Calculated properties

At the WC level, Fe2Mo in P63/mmc (+1.5% biaxial strain in the (11-20) plane) (remark: doubtful) shows an electronic DOS in a window of about ±0.4 eV centered on the Fermi energy of 1.164 states/eV per atom, a spin polarisation in the vicinity of the Fermi level of 11.27 % and a highest spin moment of any atom of 1.164 μ_B.
According to TM, Nb4GaS8 in F-43m (at 4 GPa) has an electronic DOS in a window of about ±0.4 eV centered on the Fermi energy of 0.478 states/eV per atom.
At the r²SCAN level, HfTa2AlC4 in P1 (P1 order with 50% unlike pairs) shows an electronic DOS in a window of about ±0.4 eV centered on the Fermi energy of 0.169 states/eV per atom and a total-energy difference E − E(ordered C2/m) of -2.394 meV atom⁻¹.
According to TM, Ba2 Fe3 O9 Sr1 in P-3m1, #164 (+2.25% shear strain between [11-20] and [1-100]) (remark: doubtful: the cells may differ in a second way, such as a distortion that only some of them made, so their differences needn't come from the stated change) has an electronic DOS in a window of about ±0.4 eV centered on the Fermi energy of 0.247 states/eV per atom, a spin polarisation in the vicinity of the Fermi level of -26.95 % and a highest spin moment of any atom of 3.003 μ_B.